{"formula": "Ge3Se4", "sg": "C2/m", "case": "-0.8% biaxial strain in the (010) plane", "xc": "MACE-MPA-0 (machine-learned potential)", "strain energy E_s [meV per atom]": 0.662, "mean biaxial stress (tension positive) [GPa]": -0.563}
{"formula": "tantalum niobium arsenide (TaNbAs2)", "sg": "Imm2, #44", "case": "biaxially strained by -1.2% in the (001) plane", "xc": "vdW-DF2", "strain energy E_s [meV per atom]": 4.361, "mean biaxial stress (tension positive) [GPa]": -3.043}
{"formula": "BaSrAgBi", "sg": "F-43m", "case": "-2% biaxial strain in the (111) plane", "xc": "DFT (PBEsol)", "strain energy E_s [meV per atom]": 5.493, "mean biaxial stress (tension positive) [GPa]": -1.266}
{"formula": "Al2 As5 Ga5 Sb2", "sg": "R3m, #160", "case": "+1.5% [0001] uniaxial strain", "xc": "SG4", "strain energy E_s [meV per atom]": 1.845, "uniaxial normal stress (compression negative) [GPa]": 1.701}
{"formula": "Ge1 Ni2 S4", "sg": "Fd-3m, #227", "case": "biaxially strained by -3% in the (001) plane", "xc": "PET-OMat-S (machine-learned potential)", "strain energy E_s [meV per atom]": 3.696, "mean biaxial stress (tension positive) [GPa]": -0.826}
{"formula": "anti-K2NiF4-type K4OBr2", "case": "+1% [110] uniaxial strain", "xc": "PET-MAD-S 1.6 (machine-learned potential)", "strain energy E_s [meV per atom]": 0.168, "uniaxial normal stress (compression negative) [GPa]": 0.190}
{"formula": "InGaZnO4", "sg": "R3m", "case": "+3% biaxial strain in the (11-20) plane, other dimensions held", "xc": "PET-OMat-S (machine-learned potential)", "strain energy E_s [meV per atom]": 21.73, "mean biaxial stress (tension positive) [GPa]": 8.927}
{"formula": "S7 Sn3 Te1 Ti1", "sg": "P3m1, #156", "case": "+2.4% [11-20] uniaxial strain", "xc": "rev-vdW-DF2", "strain energy E_s [meV per atom]": 3.246, "uniaxial normal stress (compression negative) [GPa]": 1.888}
{"formula": "Ir8Ni", "sg": "I4/mmm", "case": "+1.5% uniaxial strain along [100], other dimensions held", "xc": "GFN1-xTB (tight binding)", "strain energy E_s [meV per atom]": 3.086, "uniaxial normal stress (compression negative) [GPa]": 3.905}
{"formula": "indium gallium nitride (In6GaN7)", "sg": "R3, #146", "case": "-2.4% [1-100] uniaxial strain", "xc": "r2SCAN meta-GGA", "strain energy E_s [meV per atom]": 4.762, "uniaxial normal stress (compression negative) [GPa]": -4.076}
{"formula": "As2 Ga1 In5 Sb4", "sg": "Cm, #8", "case": "biaxially strained by +0.5% in the (010) plane", "xc": "DFT (PBEsol)", "strain energy E_s [meV per atom]": 0.424, "mean biaxial stress (tension positive) [GPa]": 0.458}
{"formula": "intermetallic Mn3FeAl4", "sg": "P4/mmm, #123", "case": "-4.5% [001] uniaxial strain", "xc": "DFT (PBEsol)", "strain energy E_s [meV per atom]": 7.523, "uniaxial normal stress (compression negative) [GPa]": -3.086}
{"formula": "F2 O6 P2 Si1", "sg": "P-3, #147", "case": "biaxially strained by -1.5% in the (0001) plane", "xc": "rev-vdW-DF2", "strain energy E_s [meV per atom]": 2.566, "mean biaxial stress (tension positive) [GPa]": -2.086}
{"formula": "intermetallic Pd4Ag", "sg": "R-3m, #166", "case": "+2% [11-20] uniaxial strain", "xc": "PET-OMAD-S (machine-learned potential)", "strain energy E_s [meV per atom]": 1.831, "uniaxial normal stress (compression negative) [GPa]": 1.885}
{"formula": "Bi3As5Te6", "sg": "Pm", "case": "+1% biaxial strain in the (001) plane", "xc": "r2SCAN meta-GGA", "strain energy E_s [meV per atom]": 1.196, "mean biaxial stress (tension positive) [GPa]": 0.633}
{"formula": "Ge1 Si7", "sg": "Cm, #8", "case": "biaxially strained by +1.6% in the (010) plane", "xc": "Tersoff (force field)", "strain energy E_s [meV per atom]": 6.159, "mean biaxial stress (tension positive) [GPa]": 2.976}
{"formula": "Br2 Cs2 F4 Hf1", "sg": "C2/m, #12", "case": "biaxially strained by +1% in the (001) plane", "xc": "r2SCAN meta-GGA", "strain energy E_s [meV per atom]": 0.135, "mean biaxial stress (tension positive) [GPa]": 0.245}
{"formula": "Cs3NaTe4", "sg": "Immm", "case": "+1.6% uniaxial strain along [001], other dimensions held", "xc": "PET-OMAD-S (machine-learned potential)", "strain energy E_s [meV per atom]": 1.118, "uniaxial normal stress (compression negative) [GPa]": 0.473}
{"formula": "VRh3", "sg": "Pm-3m", "case": "+1.6% biaxial strain in the (111) plane", "xc": "CHGNet 0.3.0 (machine-learned potential)", "strain energy E_s [meV per atom]": 6.458, "mean biaxial stress (tension positive) [GPa]": 4.418}
{"formula": "ruthenium iron zinc carbide (RuFe2ZnC)", "sg": "P4/mmm, #123", "case": "uniaxial strain ∥ [001]: +3.6%, transverse dimensions constant", "xc": "DFT (PBEsol)", "strain energy E_s [meV per atom]": 21.31, "uniaxial normal stress (compression negative) [GPa]": 16.08}
{"formula": "mercury zinc telluride (Hg3Zn4Te7)", "sg": "R3m, #160", "case": "-4.5% biaxial strain parallel to (0001), zero out-of-plane strain", "xc": "DFT (PBEsol)", "strain energy E_s [meV per atom]": 46.07, "mean biaxial stress (tension positive) [GPa]": -5.788}
{"formula": "Ga1 In1 Mg1 O6 Zn2", "sg": "Pm, #6", "case": "biaxially strained by +1% in the (001) plane", "xc": "PET-OMat-S (machine-learned potential)", "strain energy E_s [meV per atom]": 2.005, "mean biaxial stress (tension positive) [GPa]": 2.582}
{"formula": "intermetallic Ba4Zn3Al", "sg": "Pmm2, #25", "case": "+2.25% shear, axes [100] and [001]", "xc": "PET-OMAD-S (machine-learned potential)", "strain energy E_s [meV per atom]": 0.240, "tangential stress [GPa]": 0.120}
{"formula": "Rh5Cu2", "sg": "Immm", "case": "+2.4% uniaxial strain along [001]", "xc": "DFT (PBEsol)", "strain energy E_s [meV per atom]": 6.023, "uniaxial normal stress (compression negative) [GPa]": 6.044}